With DFT-r2SCAN, we obtain for a Zn atom (bonded to 5 O; 3.70 Å from the defect) at an O vacancy (charge +2; the missing O was bonded to 1 In and 2 Ga; nearest metals In at 2.0 Å, Ga at 2.7 Å, Ga at 3.0 Å, Ga at 3.2 Å and Ga at 3.7 Å) in amorphous InGaZnO4 with a low mass density of 4.75 g cm⁻³ (remark: such values missed their lab check; a learned potential made the glass; includes a lasting rearrangement of the glass) a ⁶⁷Zn NQCC (C_Q) of 36.5 MHz and an electric field gradient asymmetry parameter of 0.26.